First-principles data

## sulfur(IV) oxide (space group No. 136)
DFT (LDA) results
remark: doubtful: it includes the strain energy of another functional's geometry
energy relative to the Aea2 structure: 838.9 meV/atom